Computed values

compound & space group & case & functional & remark & volume per atom [A^3/atom] \\
\hline
CuNb & Pm-3m, #221 & - & SevenNet-l3i5 (machine-learned potential) & - & 15.3 \\
TaPd2Cu & I4/mmm, #139 & - & EAM (force field) & doubtful: it relaxed to a cell whose proportions differ from the given one's by over 8% & 14.8 \\
D019 Ni3In & - & uniaxial strain ∥ [0001]: -0.8% & HSE06 hybrid DFT & doubtful & 13.1 \\
SnPb2O4 & Pmc21, #26 & - & r2SCAN meta-GGA & - & 18.3 \\